Computed values

According to optPBE-vdW, LaMnRh₂Y in #59 has a net magnetic moment μ of 0.76 Bohr magnetons per atom. Experiment gives MnB (Pnma) a saturation moment per atom of 0.96 μB (0 K). According to GGA-PBEsol, beta-manganese monoboride has a net magnetic moment μ of 0.88 Bohr magnetons per atom.